First-principles data

formula & space group & system & method & (0001) out-of-plane strain [%] \\
\hline
S4TiZr & P-3m1 & +1% biaxial strain parallel to (0001) & PBE+D3(BJ) & -0.373 \\